DFT results

| Formula | System | Method | Remark | Result |
|---|---|---|---|---|
| reaction HfCp2Cl* → HfCpCl* + (Cp)* on Si-terminated HfSi(210) (axes b < c < a) | - | harmonic transition-state theory on r2SCAN+rVV10//rev-vdW-DF2 | the same calculation in rev-vdW-DF2 missed its lab check on barriers | log10 of the forward rate constant in s⁻¹ (200 °C) 9.0; log10 of the forward rate constant in s⁻¹ (300 °C) 9.7; log10 of the forward rate constant in s⁻¹ (400 °C) 10.2; log10 of the backward rate constant in s⁻¹ (300 °C, per site at unit coverages) 6.1 |
| SiHCl3* → SiHCl2* + Cl* reaction on tmm-precovered (2.1 tmm/nm²) RuSi(110) of CsCl type with Ru/Si termination | 0.97 nm² cell, tmm: trimethylenemethane | harmonic transition-state theory on rev-vdW-DF2 | this method missed its lab check on clean surfaces' barriers; it may split as it lands | log10 of the forward rate constant in s⁻¹ (200 °C) 5.3; log10 of the forward rate constant in s⁻¹ (300 °C) 6.5; log10 of the forward rate constant in s⁻¹ (400 °C) 7.3 |